DFT results

formula	system	theory	remark	defect transition level (+2/0) above E_V of GaN [eV]
Ca on Ga's site with added H near the interface of Al2O3 on GaN(0001)	3.3 Å into the GaN from interface 1, the Ga face, (0001), of GaN against Al2O3	r2SCAN meta-GGA	one site in one model; one charge is only metastable; involves a charge at which the stack's own anions bond to each other; its depth differs with its charge; the same calculation in HSE06 missed its lab check	-0.29